Calculated properties

With rev-vdW-DF2, we obtain for the reaction Ru(cod)(CO)3* → Ru(cod)(CO)2* + CO* on Ru(0001) precovered with 7.5 CO per nm² (1.59 nm² cell, cod: 1,5-cyclooctadiene) (remark: this method missed its lab check on clean surfaces' barriers; the clean surface's value is doubtful) a ΔΔE_TS (covered − clean, each vs. gas phase) of 0.57 eV.
Calculations on the reaction Cu(hfac)(cod)* → Cu(cyclo[CH2CH2CHCHCH2CHCHCH])(hfac)* + H* on Al-terminated θ-CuAl2(001) precovered with 13.7 H per nm² (1.83 nm² cell, cod: 1,5-cyclooctadiene, hfac: hexafluoroacetylacetonate) with harmonic transition-state theory on RPBE//rev-vdW-DF2 (remark: the surface itself rearranges; the layer rearranges into a higher form than its reference, and a lower one may exist; an adsorbed state may be short-lived; it may split as it lands; may include a further rebuilding of the surface; may be too fast, as any rise to the separated fragments isn't counted) yield a log10 k_fwd (s⁻¹) at 200 °C of -6.8, a log10 k_fwd (s⁻¹) at 300 °C of -3.3 and a log10 k_fwd (s⁻¹) at 400 °C of -0.8.
With HSE06 ΔSCF on r²SCAN+rVV10 geometries, we obtain for a C atom (bonded to 2 H, N and C; one of 2 alike) of intact adsorbed trimethyl(pyrrolidino)silane on hydroxyl-covered anatase TiO₂(001) with a terminal OH density of 4.7 × 10¹⁴ cm⁻² (surface concentration Γ = 0.78 nm⁻²) (remark: not checked against measurements; the real surface's full reconstruction is left out; at best metastable, as a reacted form is lower) a core-level C 1s binding-energy shift (relative to C bonded to 2 H, N and C in gaseous SiMe3(NC4H8)) of -0.49 eV.
With RPBE, we obtain for O diffusion along the coincidence interface of Ir(111) with TiN(001) (matched at 16:11 surface cells, rotated by 4.3°, TiN strained by 3.6% and 0.3%) (remark: the same calculation in r2SCAN missed its lab check; an idealized interface) an energy of the segregated solute minus that at its most stable site in bulk Ir of -2.44 eV.
With HSE06, we obtain for N3≡Ga• + NH₂ near the polar-face Si₃N₄/Al₀.₂₅Ga₀.₇₅N interface (depth 0.6 Å in Al₀.₂₅Ga₀.₇₅N from interface 1 between metal-polar (0001) Al₀.₂₅Ga₀.₇₅N and Si₃N₄) (remark: one site in one model; the site was built around H, so may be tight; a lower structure may be missing; the passivant also bonds to other atoms; its depth differs with its charge; not checked against measurements) a passivation energy relative to molecular N₂ and H₂, EF at Al₀.₂₅Ga₀.₇₅N mid-gap, negative when exothermic of -2.06 eV and a passivation energy ΔE_pass with NH₃ as precursor and 1/2 H₂ as by-product (negative = exothermic), EF at midgap of Al₀.₂₅Ga₀.₇₅N of -0.95 eV.
With r²SCAN+rVV10//rev-vdW-DF2, we obtain for the reaction Rh(acac)(cod)* → Rh(CH3C(O)CHC(CH2)O)(cod)* + H* on Rh(211) precovered with 7.9 NH per nm² (1.78 nm² cell, acac: acetylacetonate, cod: 1,5-cyclooctadiene) (remark: the same calculation in rev-vdW-DF2 missed its lab check on clean surfaces' barriers; the clean surface was searched harder than the layer; the slab's lower magnetic state isn't used; it binds differently on the clean surface) a ΔΔE_TS (covered − clean, each vs. gas phase) of 3.36 eV.
Calculations on a single N-for-O substitution in an amorphous oxide with cation composition In:Ga:Zn = 2:3:1 (at an O site with original bond lengths of 1.81 and 1.87 Å (Ga–O) and 2.25 Å (In–O)) with DD-PBE0 (remark: a learned potential made the glass; not checked against measurements, and a related check on crystals missed; a single hole may be bound too weakly; one site in one model) yield a (0/+) defect level below the bottom of the conduction band of 1.13 eV and a (0/+) defect level above the top of the valence band of 2.48 eV.
With ωB97M-V/SMD//B3LYP-D4 with no outer waters, we obtain for aqueous [Ti(C6H4O2)(H2O)4]⁺ (octahedral, doublet, ligand bound by 2 phenolic O; ligand, in any protonation state: catecholate) an IAO partial charge of Ti of 1.41 e, a q_IAO(cat) of -1.17 e, an IAO charge per coordinated H2O (avg.) of 0.19 e, a q_IAO(most positive H) of 0.444 e and an electron spin population at the titanium centre of 0.98.
With B2GP-PLYP-D3(BJ)//ωB97X-D3(BJ), we obtain for the gas-phase ion-pair formation e⁻ + Co(acac)(C4H6) → Co(acac)⁻ + 1,3-C4H6⁺ + e⁻ (acac: acetylacetonato, ligand: butadiene) (remark: not checked against measurements) a thermodynamic energy threshold E_thr at 0 K of 10.25 eV.
Calculations on HfCp(NMe2)3 adsorbed on α-cristobalite SiO2(101) with 4.9 F per nm² (adsorbed as the whole molecule, 0.61 per square nanometre) with RPBE-D3//r²SCAN+rVV10 (remark: not checked against measurements) yield an energy of adsorption, negative when adsorption is favorable of -0.57 eV.
Calculations on the reaction cyclo[CH2CH2CH2CHCHCH]* → chd* + H* on Si/Ti-terminated Ti5Si3(0001) (chd: 1,3-cyclohexadiene) with rev-vdW-DF2 (remark: not checked against measurements; the program warned about an electronic state) yield a reaction energy for separately adsorbed reactants and products of -1.15 eV.
With PBEsol, we obtain for w-BeO:Zn with Zn at 41.7% of cation sites (cell relaxed to zero stress, single Be₂₈Zn₂₀O₄₈ SQS, all units switched together via the layered hexagonal phase) a Ps along c (ΔP/2) of 106.3 μC/cm2.
Calculations on the etch step (*O)Si(OH)3 + H2O(g) → *OH + Si(OH)4(g) (H2O breaking the last Si-O back bond; once the site has reacted with 2 H2O) on a-Si₂N₂O (1.7 NH₂ nm⁻², 3.4 OH nm⁻², 3.4 NH nm⁻²) (Si center with Si-O distances of 1.62, 1.62, 1.63 and 1.63 Å before reaction, 1.62 Å bond cleaved, 1.18 nm² simulation cell) with transition-state theory on RPBE//r²SCAN+rVV10 (remark: r2SCAN+rVV10 missed its lab check on barriers; its edge-sharing tetrahedra may be unusually reactive; one patch of a glass that a learned potential made; one site of one small amorphous model; the surface is metastable, as it has a lower form) yield a log10 of the elementary-step rate per free surface site in s⁻¹ from the gas at p = 1 Torr and T = 25 °C of -24.4, a log10 of the elementary-step rate per free surface site in s⁻¹ from the gas at p = 1 Torr and T = 250 °C of -13.4 and a log10 of the elementary-step rate per free surface site in s⁻¹ from the gas at p = 1 Torr and T = 600 °C of -7.4.
Calculations on an ordered monolayer of the phosphonic acid C11H26NO3P (R-PO(OH)2 → RPO3H* + H*, R = 11-aminoundecyl, H* on a surface anion) on bare monoclinic HfO2(001) (2.53 molecules per nm², 2 per cell) with optB88-vdW on rev-vdW-DF2 geometries (remark: this kind of calculation missed its lab check; such changes were mostly too negative; the surface may rebuild to a lower form; protons moved, so the layer isn't quite the equation's product; includes a rearrangement of the surface) yield a work function change upon coating (vacuum level shift, no band bending) of -1.89 eV.
With PBE0-D3(BJ) on r²SCAN+rVV10 geometries, we obtain for the reaction Si-H + NH3 → Si-NH2 + H2 of one molecule with one Si-H bond in Si-rich a-SiN:H with 13 at.% H (Si₅₂N₅₆H₁₆ model) (for one reaction site picked to give a low-energy transition state, where H bonded to 1 Si is displaced from Si bonded to 1 H and 3 N, breaking a 1.48 Å bond) (remark: barely checked against measurements; the glass is a bond-switching model; other bonds change too; probably about 0.2 eV too low, to judge by coupled cluster on molecules; includes the molecule's move from another atom, where it may react more easily; a higher saddle may lie on the way) an E_act with respect to the molecule's most favorable state next to the bond of 1.43 eV.
With RPBE//rev-vdW-DF2, we obtain for the reaction Ni(CH2CHCH2)2* → Ni(CH2CHCH2)(CH2CHCH)* + H* on Al/Ni-terminated NiAl(110) precovered with 12.8 Al per nm² (0.94 nm² cell) (remark: the surface itself rearranges) an ETS − EIS, with the adsorbed reactant as initial state of 0.99 eV and an ETS − E(gas-phase reactant) of 0.15 eV.